amorphous multicomponent oxide with In, Ga and Zn cations in a mole ratio of 3:1:1, O atom (bonded to 3 In and 1 Ga; 2.60 Å from the defect) at an O vacancy (charge 0; the missing O was bonded to 2 In and 1 Zn; nearest metals In at 2.0 Å, Zn at 2.1 Å, In at 2.6 Å, In at 2.7 Å and Ga at 3.4 Å) by HSE06 on r²SCAN geometries (remark: such values missed their lab check; a learned potential made the glass; it may ionize in a larger cell) -> ¹⁷O C_Q 2.95 MHz
amorphous In-Ga-Zn oxide (In:Ga:Zn = 4:2:3), O atom (bonded to 2 Ga and 1 Zn; 2.92 Å from the defect) at an O vacancy (charge 0; the missing O was bonded to 2 In and 1 Ga; nearest metals Ga at 1.6 Å, In at 1.8 Å, In at 1.9 Å, In at 3.1 Å and Ga at 3.3 Å) by HSE06 on r²SCAN geometries (remark: such values missed their lab check; a learned potential made the glass) -> ¹⁷O C_Q 4.80 MHz
amorphous In-Ga oxide (In:Ga = 1:1), O atom (bonded to 2 In and 1 Ga; 3.06 Å from the defect) at interstitial H (charge -1; as a hydroxyl; nearest metals Ga at 2.4 Å, In at 2.6 Å, In at 2.7 Å, Ga at 2.8 Å and Ga at 2.9 Å) by LAK on r²SCAN geometries (remark: such values missed their lab check; a learned potential made the glass; the structure isn't a minimum in HSE06; metals trap two of the electrons, and in HSE06 such forms are almost never as stable as charge +1; includes a lasting rearrangement of the glass) -> ¹⁷O C_Q 4.68 MHz
InGaZnO4 in a low-density amorphous state at 5.53 g/cm³, O atom (bonded to 2 In and 2 Zn at 1.91 to 2.29 Å), sample 1, generated by quenching, no defect introduced by r2SCAN (remark: such values missed their lab check; a learned potential made the glass) -> ¹⁷O C_Q -1.98 MHz, asymmetry parameter η of the electric field gradient tensor 0.78
amorphous multicomponent oxide with In, Ga and Zn cations in a mole ratio of 3:2:1, O atom (bonded to 3 In and 1 Zn at 2.06 to 2.27 Å), sample 2, generated by quenching, no defect introduced by LAK on r²SCAN geometries (remark: such values missed their lab check; a learned potential made the glass) -> ¹⁷O C_Q 2.45 MHz
amorphous multicomponent oxide with In, Ga and Zn cations in a mole ratio of 2:1:2, O atom (bonded to 2 In and 1 Zn; to 3 In and 1 Zn without the defect; 3.32 Å from the defect) at an O vacancy (charge +2; the missing O was bonded to 3 In; nearest metals In at 2.2 Å, In at 2.9 Å, In at 3.0 Å, Zn at 3.1 Å and Ga at 3.6 Å) by r2SCAN (remark: such values missed their lab check; a learned potential made the glass) -> ¹⁷O C_Q -4.17 MHz, asymmetry parameter η of the electric field gradient tensor 0.84
amorphous multicomponent oxide with In, Ga and Zn cations in a mole ratio of 2:1:3, O atom (bonded to 2 In, 1 Ga and 1 Zn; to 1 Ga and 2 Zn without the defect; 3.49 Å from the defect) at an O vacancy (charge 0; the missing O was bonded to 1 In, 1 Ga and 2 Zn; nearest metals Ga at 1.7 Å, In at 1.9 Å, Zn at 2.0 Å, Zn at 2.6 Å and Ga at 2.8 Å) by HSE06 on r²SCAN geometries (remark: such values missed their lab check; a learned potential made the glass; it may ionize in a larger cell) -> ¹⁷O C_Q -2.52 MHz
a-GaZnO (Ga:Zn = 1:5), O atom (bonded to 1 Ga and 2 Zn; 3.60 Å from the defect) at interstitial H (charge +1; as a hydroxyl; nearest metals Zn at 2.4 Å, Zn at 2.4 Å, Zn at 2.6 Å, Zn at 2.8 Å and Zn at 2.8 Å) by LAK on r²SCAN geometries (remark: such values missed their lab check; a learned potential made the glass; includes a lasting rearrangement of the glass) -> ¹⁷O C_Q 3.89 MHz